Calculated properties

| Crystal | Space group | Theory | Result | lab value |
|---|---|---|---|---|
| La$_{6}$GaGe$_{2}$ | Immm | r2SCAN meta-GGA | T$_{C}$ 14 K; mean-field ordering temperature 20 K; θ$_{CW}$ 15 K; bandwidth of the spin-wave dispersion 282 meV | - |
| Sc$_{2}$CoRu | Fm$\bar{3}$m | r2SCAN meta-GGA | imaginary part of the interband dielectric function at 0.5 eV 30; imaginary part of the interband dielectric function at 0.75 eV 31; imaginary part of the interband dielectric function at 1 eV 40; imaginary part of the interband dielectric function at 1.25 eV 34; imaginary part of the interband dielectric function at 1.5 eV 22; imaginary part of the interband dielectric function at 2 eV 17 | - |
| Cs$_{2}$KRuOF$_{5}$ | I4mm | r2SCAN meta-GGA | electron effective mass in the ab plane 33 m₀; electron effective mass along c 12 m₀ | - |
| YRh$_{4}$Ga$_{2}$ | Pnma | r2SCAN meta-GGA | yttrium 4d density of states at the Fermi energy per eV per yttrium atom 0.22; rhodium 4d density of states at the Fermi energy per eV per rhodium atom 0.62; gallium 4s density of states at the Fermi energy per eV per gallium atom 0.043; gallium 4p density of states at the Fermi energy per eV per gallium atom 0.20 | - |
| LaCoRuSi2 | I-4m2 | r2SCAN meta-GGA | E$_{f}$ -0.79 eV atom⁻¹ | - |
| Rh$_{3}$Zn$_{8}$ | C2/m | r2SCAN meta-GGA | volume-normalized absorption cross section of a small nanosphere in water (400–700 nm) 19 μm²/μm³; volume-normalized absorption cross section of a small nanosphere in water (700–1350 nm) 6.0 μm²/μm³ | - |
| Ba$_{2}$PuZrO$_{6}$ | Fm$\bar{3}$m | r2SCAN shifted to the HSE06 gap | direct absorption onset at α = 10 μm⁻¹ 5.23 eV; α$_{dir}$(589 nm) 0.00 per μm; maximum theoretical PV efficiency for a 0.5-micrometer-thick absorber (direct absorption only) 0.0 % | - |
| VF$_{4}$ | C2/c | r2SCAN+U+rVV10 | mean local plus induced spin moment per V atom 1 μB | - |
| YIn$_{2}$ | Imma | r2SCAN meta-GGA | maximum ρλ over the transport axes 20.4 ×10⁻¹⁶ Ω m² | - |
| Ta3Mo(PO4)6 | R3 | r2SCAN+U | mean Ta Bader volume 8.9 Å3; mean Mo Bader volume 12.5 Å3; mean P Bader volume 2.8 Å3; mean O Bader volume 16.4 Å3 | - |
| Ba$_{2}$Pt$_{4}$AgGa$_{3}$ | P$\bar{4}$m2 | r2SCAN meta-GGA | reflectance at a wavelength of 450 nm 43 %; reflectance at a wavelength of 550 nm 50 %; reflectance at a wavelength of 633 nm 56 %; reflectance at a wavelength of 650 nm 56 % | - |
| Y2CuS4 | P21/m | r2SCAN meta-GGA | hyperbolic spectral bandwidth Δ(ħω) 1.37 eV; average interband ε₂ between 800 and 2500 nm 0.28 | - |
| phase II CsNO$_{3}$ | - | r2SCAN meta-GGA | shear modulus μ 10.6 GPa; Young's modulus (Y) 27.2 GPa; Poisson's ratio (μ) 0.28; density ρ 3.69 g/cc; modulus of hydrostatic compression 20.7 GPa; A^U 0.07 | density = 3685 kg/m³ (298 K), bulk modulus = 19.2 GPa |
| Ce$_{2}$NHCl$_{2}$ | Ibam | r2SCAN meta-GGA | atomic volume 19.3 Å³ per atom | - |
| CaLa$_{2}$RhO$_{6}$ | P2$_{1}$/c | r2SCAN meta-GGA | mean local plus induced spin moment per Rh atom 1 μB | - |
| MgPt$_{2}$ | C2/m | r2SCAN meta-GGA | average interband ε₂ between 800 and 2500 nm 49 | - |